Cs6AlSb3 (010) surface in P21/m, #11, d_slab = 12.9 Å / DFT-PBEsol / γ_surf 0.24 J m⁻²
FrZnBi (11-20) surface in P-6m2, #187, d_slab = 7.0 Å / DFT-PBEsol / γ_surf 0.28 J m⁻²
La2GaN3 (001) surface in C2/c, #15, d_slab = 5.9 Å / DFT-HSE06 / γ_surf 1.34 J m⁻²
AgCrTe2 in R-3m, (11-20) surface, 3.9 Å film / MACE-MPA-0 (machine-learned potential) / γ_surf 0.27 J m⁻²
MnAuAg in I4mm, (110) surface, 9.4 Å film / r2SCAN+rVV10 / γ_surf 1.35 J m⁻²
Ta2Mo2C3 (010) surface in C2/m, #12, d_slab = 7.7 Å / DFT-r2SCAN / γ_surf 3.26 J m⁻²
ordered BaSe0.8Te0.2 (100) surface in Immm, #71, d_slab = 7.0 Å / DFT-HSE06 / γ_surf 0.66 J m⁻²
HgGe2S2 in R-3m, (11-20) surface, 5.4 Å film / DFT-PBEsol / γ_surf 0.32 J m⁻²
Ti3MoSi4 (010) surface in Cmc21, #36, d_slab = 9.9 Å / HISS+SOC (remark: doubtful: it includes the strain energy of another functional's geometry) / γ_surf 2.60 J m⁻²
scheelite-type RbO4I (001) surface, d_slab = 9.7 Å / BLYP (remark: doubtful: it includes the strain energy of another functional's geometry) / γ_surf 0.07 J m⁻²
Hg5Se3Te2 in Imm2, (010) surface, 11.1 Å film / HSEsol (remark: doubtful: it includes the strain energy of another functional's geometry) / γ_surf 0.23 J m⁻²
alpha-OsP4 in P21/c, (010) surface, 9.3 Å film / DFT-HSE06 / γ_surf 1.73 J m⁻²
Ta2W (110) surface in Cmcm, #63, d_slab = 9.4 Å / r2SCAN+SOC (remark: doubtful: it includes the strain energy of another functional's geometry) / γ_surf 3.35 J m⁻²
monoclinic Na3ScF6 (001) surface, d_slab = 16.2 Å / r2SCAN-L (remark: doubtful: it includes the strain energy of another functional's geometry) / γ_surf 0.49 J m⁻²
Ti2TaMo6 in C2/m, (010) surface, 13.2 Å film / DFT-r2SCAN / γ_surf 2.88 J m⁻²
TiPd (110) surface in P4/mmm, #123, d_slab = 21.7 Å / HISS (remark: doubtful: it includes the strain energy of another functional's geometry) / γ_surf 1.93 J m⁻²
Nb2Co3Ag (010) surface in Ama2, #40, d_slab = 8.3 Å / DFT-PBEsol / γ_surf 2.31 J m⁻²
ScPt2Zn in P4/mmm, (110) surface, 4.7 Å film / PET-OMAD-S (machine-learned potential) / γ_surf 1.19 J m⁻²
Ru3GeSi2 (110) surface in P4/mmm, #123, d_slab = 8.3 Å / r2SCAN+rVV10 (remark: doubtful: it includes the strain energy of another functional's geometry) / γ_surf 1.85 J m⁻²
Y3PdAg2 (110) surface in P4/mmm, #123, d_slab = 5.0 Å / optB88-vdW (remark: doubtful: it includes the strain energy of another functional's geometry) / γ_surf 1.11 J m⁻²
V2WFe (110) surface in Fm-3m, #225, d_slab = 4.2 Å / r2SCAN+rVV10 (remark: doubtful: a missing or small moment may come from starting with too little spin, or none) / γ_surf 3.31 J m⁻²
Y2NiAl4Si2 in I4/mmm, (101) surface, 8.0 Å film / DFT-r2SCAN / γ_surf 1.44 J m⁻²
Ag2In3 (100) surface in C2/m, #12, d_slab = 9.0 Å / DFT-HSE06 (remark: doubtful: it includes the strain energy of another functional's geometry) / γ_surf 0.38 J m⁻²
TaCo4Ga3 in I4/mmm, (100) surface, 8.2 Å film / DFT-r2SCAN / γ_surf 1.95 J m⁻²